Zn3Cs2SiP4 [C222] by HSE06, on LAK's cells -> HSE06 bandgap deformation potential dE_g/dlnV -1.29 eV, dE_g/dP (HSE06) 33.8 meV per GPa